Formula & Case & Theory & Remark & Result \\
\hline
NH₂NH on Cp-precovered Ru(0001) (1.3 Cp/nm²) & surface cell area 1.59 nm² & r²SCAN+rVV10//rev-vdW-DF2 & the same calculation in rev-vdW-DF2 missed its lab check on clean surfaces & formation energy (reference species: NH₃(g), H₂(g)) 0.31 eV \\
N occupying the oxygen site in a-InGaZnO₄ & site: O, original coordination: 2 Ga (1.89, 1.89 Å) + 1 In (2.20 Å), Fermi level: CBM, reference states: ½N₂ and ½O₂ & DFT (r2SCAN) & a learned potential made the glass; not checked against measurements, and a related check on crystals missed; one site in one model & formation energy of the defect in the +1 charge state 4.94 eV; formation energy of the defect in the -1 charge state 4.13 eV \\
CH₃CHC(O)CHCHCHC adsorbed on the Rh(111) surface & - & r²SCAN+rVV10//rev-vdW-DF2 & the same calculation in rev-vdW-DF2 missed its lab check; the slab's lower magnetic state isn't used & formation energy E_f with respect to gaseous CH₄, H₂O and H₂ 6.40 eV \\
CCHCHCHCCHO adsorbed on the Mo(111) surface & - & optB88-vdW//rev-vdW-DF2 & the same calculation in rev-vdW-DF2 missed its lab check & formation energy E_f with respect to gaseous CH₄, H₂O and H₂ 4.65 eV \\
hfac adsorbed on Ir(111) & hfac: hexafluoroacetylacetonate & rev-vdW-DF2 & this method missed its lab check & formation energy relative to H₂O(g), CH₄(g), HF(g) and H₂(g) 8.56 eV \\